Computed values

Q: What does r2SCAN give for Zn5Ni4Mn (P4/mmm, No. 123)?
A: The n(Mn 3d) per atom summed over filled states is 5.8, the DOS-weighted average of E − E_F over occupied Mn 3d states is -3.03 eV, the n(Ni 3d) per atom summed over filled states is 9.1, the DOS-weighted average of E − E_F over occupied Ni 3d states is -1.80 eV, the n(Zn 3d) per atom summed over filled states is 10 and the DOS-weighted average of E − E_F over occupied Zn 3d states is -7.47 eV.

Task: estimate the r2SCAN result for Bi2AuPd2 (C2/m, No. 12).
Answer: n(Bi 6p) per atom summed over filled states 3.1 and DOS-weighted average of E − E_F over occupied Bi 6p states -3.50 eV

Q: What does r2SCAN give for NbSc5C4 (C2/m, No. 12)?
A: The n(Sc 3d) per atom summed over filled states is 1.7, the n(Nb 4d) per atom summed over filled states is 3.8, the n(C 2p) per atom summed over filled states is 3.4 and the DOS-weighted average of E − E_F over occupied C 2p states is -2.37 eV.

Task: estimate the r2SCAN+rVV10 result for C7H5NSSe (P21/c).
Answer: n(Se 4p) per atom summed over filled states 4.3, Se 4p-band center vs. VBM (occupied states) -1.29 eV, n(S 3p) per atom summed over filled states 3.7 and S 3p-band center vs. VBM (occupied states) -4.28 eV

Task: estimate the r2SCAN result for InSc2K3O6 (C2/m, No. 12).
Answer: n(In 5p) per atom summed over filled states 0.7, In 5p-band center vs. VBM (occupied states) -2.44 eV, n(O 2p) per atom summed over filled states 5.1 and O 2p-band center vs. VBM (occupied states) -1.28 eV

Task: estimate the r2SCAN result for Ti3Ir (Immm).
Answer: n(Ti 3d) per atom summed over filled states 2.9, DOS-weighted average of E − E_F over occupied Ti 3d states -1.65 eV, n(Ir 5d) per atom summed over filled states 7.9 and DOS-weighted average of E − E_F over occupied Ir 5d states -3.67 eV

Q: What does r2SCAN+U give for NaPuGe2Br8 (P-1)?
A: The n(Br 4p) per atom summed over filled states is 5.3 and the Br 4p-band center vs. VBM (occupied states) is -1.97 eV.

Task: estimate the r2SCAN+rVV10 result for In3BiS6 (P21/m, No. 11).
Answer: n(S 3p) per atom summed over filled states 4.6 and S 3p-band center vs. VBM (occupied states) -2.16 eV

Task: estimate the r2SCAN+U result for Li4Co3MnP4O16 (Pm, No. 6).
Answer: n(Co 3d) per atom summed over filled states 7.2, Co 3d-band center vs. VBM (occupied states) -3.06 eV, n(Mn 3d) per atom summed over filled states 5.2, Mn 3d-band center vs. VBM (occupied states) -2.15 eV, n(P 3p) per atom summed over filled states 1.1 and P 3p-band center vs. VBM (occupied states) -6.57 eV

Task: estimate the r2SCAN result for SnGa3In4 (Pc, No. 7).
Answer: n(In 5s) per atom summed over filled states 1.3, DOS-weighted average of E − E_F over occupied In 5s states -4.66 eV, n(In 5p) per atom summed over filled states 1.6, DOS-weighted average of E − E_F over occupied In 5p states -3.74 eV, n(Ga 4s) per atom summed over filled states 1.2 and DOS-weighted average of E − E_F over occupied Ga 4s states -5.84 eV

Task: estimate the r2SCAN result for CsVO8N2 (P212121, No. 19).
Answer: n(O 2p) per atom summed over filled states 4.5 and O 2p-band center vs. VBM (occupied states) -2.77 eV

Task: estimate the r2SCAN result for ScMgZrAl (F-43m).
Answer: n(Sc 3d) per atom summed over filled states 2.0, DOS-weighted average of E − E_F over occupied Sc 3d states -1.38 eV, n(Zr 4d) per atom summed over filled states 3.4, DOS-weighted average of E − E_F over occupied Zr 4d states -1.58 eV, n(Al 3p) per atom summed over filled states 2.8 and DOS-weighted average of E − E_F over occupied Al 3p states -2.27 eV

Q: What does r2SCAN give for Na4IrO5 (P-1)?
A: The n(Ir 5d) per atom summed over filled states is 6.1, the Ir 5d-band center vs. VBM (occupied states) is -4.83 eV, the n(O 2p) per atom summed over filled states is 5.0 and the O 2p-band center vs. VBM (occupied states) is -2.61 eV.

Task: estimate the r2SCAN result for GaPt4Si3 (Pm, No. 6).
Answer: n(Pt 5d) per atom summed over filled states 8.9, DOS-weighted average of E − E_F over occupied Pt 5d states -4.70 eV, n(Ga 4s) per atom summed over filled states 1.2, DOS-weighted average of E − E_F over occupied Ga 4s states -7.49 eV, n(Ga 4p) per atom summed over filled states 2.2 and DOS-weighted average of E − E_F over occupied Ga 4p states -4.65 eV

Q: What does r2SCAN+rVV10 give for Ag2Te3S (Cc, No. 9)?
A: The n(S 3p) per atom summed over filled states is 4.7 and the S 3p-band center vs. VBM (occupied states) is -3.67 eV.

Q: What does r2SCAN give for VTi4S8 (C2/m, No. 12)?
A: The n(Ti 3d) per atom summed over filled states is 2.7, the DOS-weighted average of E − E_F over occupied Ti 3d states is -3.38 eV, the n(V 3d) per atom summed over filled states is 3.8, the DOS-weighted average of E − E_F over occupied V 3d states is -1.96 eV, the n(S 3p) per atom summed over filled states is 4.6 and the DOS-weighted average of E − E_F over occupied S 3p states is -3.86 eV.